Simulation summary

compound  space group  system  functional  remark  result
Zn3Si  Pmmm  -  DFT-LDA  -  electronic density of states near the Fermi level (within about 0.2 eV) 0.306 states/eV per atom; average vF 12.60 10⁵ m/s; Drude ħω_p (rms average over x, y and z) 11.42 eV; (ρλ)_avg over directions 6.006 10⁻¹⁶ Ω m²
KY2NbO6  C2/m  -  r2SCAN meta-GGA  -  minimum optical phonon frequency ω_min at the Γ point (imaginary modes negative) 98.04 cm-1
Ti3MoCN3  Pmm2  -  LAK  -  calculated bandgap 0.00 eV
n = 2 Ruddlesden–Popper Sr3Ti2O7  -  -1.6% biaxial strain in the (001) plane  r²SCAN+D3(BJ)-ATM  -  strain energy Es 6.993 meV per atom; average in-plane normal stress (+ tensile, − compressive) -5.660 GPa
LiCu3TiSe4  P-43m  -  DFT (PBEsol)  -  direction-averaged hole mass mh (harmonic mean) 0.574 m_e; polycrystalline shear modulus in the Voigt-Reuss-Hill approximation 20.84 GPa; isotropic Young's modulus in the Voigt–Reuss–Hill (VRH) scheme 55.20 GPa; C11 87.40 GPa; C12 34.83 GPa
AgAuBr3Cl  Cc  -  r²SCAN+D3(BJ)  -  direction-averaged hole mass mh (harmonic mean) 0.961 m_e; largest normal-mode wavenumber at the simulation cell's Brillouin-zone center 312.7 cm-1; mixing enthalpy with respect to C2/c AgAuCl4 and C2/c AgAuBr4 2.785 meV per atom
Ba6SSe3Te2  C2/m  -  DFT (PBEsol)  doubtful  CBM effective mass 0.38 m_e
fluorite-type CrO2  -  -  DFT (PBEsol)  -  calculated bandgap 0.59 eV
KScO2  R3m  -  RPA@r²SCAN  -  formation energy from the elements -3.02 eV per atom
InGaSe2  Cc  -  r2SCAN meta-GGA  -  formation energy from the elements -0.56 eV per atom
AuAsO4  I-4  -  HSEsol  -  calculated Eg (direct) 4.008 eV; direction-averaged hole mass mh (harmonic mean) 3.147 m_e
MoW3Se8  P-6m2  -  r²SCAN+rVV10  without LO-TO splitting  maximum zone-center phonon frequency (no LO-TO splitting) 334 cm-1
YRu2GeAs  I4mm  -  r²SCAN+SOC  -  atomic volume 17.5 A^3/atom
monoclinic Gd2O3  C2/m  -  HSE06 hybrid DFT  -  net magnetization 2.80 μB per atom
ZrMoN  P4/nmm  -  MACE-MPA-0 (machine-learned potential)  -  atomic volume 13.6 A^3/atom
Nb3FeRh2  P4/mmm  -  DFT (PBEsol)  -  bulk modulus B 233 GPa